Calculated properties

According to HSE06@PBE, orthorhombic perovskite KNbO3 (biaxial ε_∥ = +2%, (100) plane) has a calculated E_gap of 4.08 eV. At the GGA-PBE level, LaLu2ScO6 (#156) shows a calculated E_gap of 3.57 eV. According to GGA-PBE, Na2CoPbO4 (#12) has a calculated E_gap of 0.00 eV. According to r²SCAN, VPbS2 (#194) (with the lattice vectors of TaPbS2) has a calculated E_gap of 0.00 eV.